Computed values

r2SCAN+U predicts that CuMn2N5P2 in Cmc21 has a spin-phonon shift at the Brillouin zone centre of 19 cm^-1 and a minimum zone-centre optical phonon frequency over the two magnetic orderings of 83 cm^-1.